Simulation summary

When the gas-phase DEA reaction InCl(PH₃) + e⁻ → In(PH₃) + Cl⁻ is calculated with B2GP-PLYP-D3(BJ)//ωB97X-D3(BJ) (remark: not checked against measurements), the 0 K thermochemical limit for the reaction is 0.97 eV.
We ran PBEsol + Boltzmann transport on Si-terminated fluorite NiSi2(111) with an ordered adlayer of one O atom per primitive surface cell (cut with its top layer 0.78 Å above the next (Ni) layer, primitive surface cell) (remark: the same calculation in r2SCAN missed its lab check on pure metals; the layer's order was imposed; the layer has no moiré or disorder to scatter from) and found that its drift-momentum loss fraction 1 − p on electron scattering (specular = 0) is 0.539 and its excess resistivity × film thickness per surface, thick-film limit is 15.26 μΩ cm nm.